Ba2Rh (space group P42/mnm), (001) surface, 11.4 Å film
functional: DFT (r2SCAN)
work function: 2.24 eV

GaNiCr4S8 (space group I-4m2), neutral antisite Ga on the Cr sublattice (GaCr), 28 atoms per supercell
functional: PBEsol+DMFT
largest lasting moment of a d shell in the paramagnet: 3.093 μB
largest instantaneous moment of a d shell: 3.318 μB

HgS(101) (space group P42/mnm), 14.4 Å thick
functional: BLYP
remark: doubtful: it includes the strain energy of another functional's geometry
surface energy: -0.11 J/m²

Cu2HfSe3 (space group P21/m), neutral Cu-on-Hf antisite, 24-atom cell, from the pure elements
functional: r2SCAN+D3(BJ)-ATM
defect formation energy: 4.47 eV

Ca3CoMnO6 (space group R-3c), neutral Co vacancy, 44-atom cell
functional: PBEsol+U
net spin moment of the cell: 23 μB
largest spin moment on one atom: 2.946 μB

Sc3Y4(101) (space group I4/mmm), 13.6 Å thick
functional: DFT (r2SCAN)
work function: 3.13 eV

AgIn4 (space group I4/m), (001) surface, 9.8 Å film
functional: hybrid DFT (HSE06)
remark: doubtful: the cells may differ in a second way, such as a distortion that only some of them made, so their differences needn't come from the stated change
work function: 3.95 eV

delafossite CoPtO2
functional: BLYP
density of states within about 0.4 eV of the Fermi level: 0.255 states/eV per atom

MoTaSe4 (space group Pmma), two-dimensional (2D) nanosheet, 3 monolayers
functional: r2SCAN+D3(BJ)
work function: 5.63 eV

TaOI2 (space group C2/m), two-dimensional (2D) nanosheet, layer number N = 1
functional: HSE06+D3
mean distance to the nearest neighbour: 2.376 Å
height between the outermost atoms: 4.605 Å
lattice constant a: 3.864 Å
lattice constant b: 7.433 Å

SiO2 (space group C2/m), C substituting for O (CO) (site 8 of 8), 1 out of 24
functional: r2SCAN+D3(BJ)
substitution energy: 8.03 eV

Mo2TiSiC4(11-20) (space group P3m1), 5.0 Å thick
functional: DFT (PBEsol)
surface energy: 2.11 J/m²

TiZnO3(010) (space group Cmc21), 13.7 Å thick
functional: r2SCAN+rVV10
ionization potential: 6.49 eV

YGeS(100) (space group I4/mmm), 3.7 Å thick
functional: vdW-DF3-opt2
density of states within about 0.2 eV of the Fermi level: 0.729 states/eV per atom

Hf2NiSi2 (space group P4/mbm), neutral Si vacancy, 30-atom cell
functional: hybrid DFT (HSE06)
density of states within about 0.4 eV of the Fermi level: 0.297 states/eV per atom

Rb2Te5(001) (space group C2/m), 10.2 Å thick
functional: vdW-DF2
ionization potential: 3.60 eV

CaAsP2 (space group P-1)
functional: SCAN
remark: doubtful: the gap is so narrow that the bands may be crossed or inverted
calculated band gap: 0.08 eV

Ag2PO4(001) (space group Fddd), 14.8 Å thick
functional: hybrid DFT (HSE06)
remark: doubtful: it includes the strain energy of another functional's geometry
surface energy: 0.64 J/m²

PtY2As2 (space group P63mc)
functional: DFT (PBEsol)
lattice constant a: 4.244 Å
lattice constant c: 13.67 Å
density: 8.142 g/cm³
mean distance to the nearest neighbour: 2.733 Å
shortest distance between two atoms: 2.484 Å

ZnPVO5 (space group C2/c), neutral Zn vacancy (Vac_Zn), vs. pure elements, 32 atoms/cell
functional: SCAN+rVV10
remark: doubtful: it includes the strain energy of another functional's geometry
defect formation energy: 1.35 eV

Magnéli phase Ti4O7, vanadium substituting for Ti (site 4 of 4), 1 out of 16
functional: DFT (r2SCAN)
density of states within about 0.4 eV of the Fermi level: 0.447 states/eV per atom
spin polarisation near the Fermi level: 56.39 %
largest spin moment on one atom: 1.896 μB

SrBi2TiO6 (space group R3)
functional: r2SCAN+D3(BJ)
static permittivity: 34.6

AuRhNb(110) (space group I4mm), 11.9 Å thick
functional: DFT (PBEsol)
work function: 4.94 eV

InNi6Sb (space group P-6m2), neutral antisite In on the Ni sublattice (InNi) (site 1 of 2), 24 atoms per supercell
functional: r2SCAN+rVV10
density of states within about 0.4 eV of the Fermi level: 0.679 states/eV per atom